r2SCAN+rVV10 gives the etch step (*Si)SiF3 + F2(g) → *SiF + SiF4(g) (F2 breaking the last Si-Si back bond; once the site has reacted with 2 F2) on Si(111) with every top Si atom bearing a single F (1.15 nm² cell) (remark: an adsorbed atom starts beneath the surface; other bonds change too; the etchant has already bound at the start; the saddle may be that of another motion) a zero-point correction to the activation barrier (from an intermediate) of -0.04 eV and a zero-point correction to the transition-state energy (relative to the separated reactants) of 0.02 eV.
r2SCAN+rVV10 predicts that the reaction O-H* + SiHCl3 → O-SiCl3* + H2 (first ligand exchange) on α-cristobalite SiO2(101) at a hydroxyl coverage of 4.9 nm⁻² (one OH per silanol Si) (1.63 nm² cell) has a zero-point correction to the activation barrier (from the adsorbed state) of -0.09 eV, a zero-point correction to the transition-state energy (relative to the separated reactants) of -0.08 eV, a zero-point correction to the adsorption energy before reaction of 0.01 eV and a zero-point correction to the reaction energy (from the separated reactants to the separated products) of -0.20 eV.